According to HSE, an O-for-Se substitution (OSe) in ordered GeSe0.25S0.75 [P-1, No. 2] (alloy with ordered site occupancies) has an only thermodynamically stable charge state of 0.00 e.